formula	space group	case	functional	DOS near EF (about ±0.4 eV) [states/eV per atom]
NiAs-type TiSe	P63/mmc	Zr substituting for Ti, 1 in 18	r2SCAN meta-GGA	0.665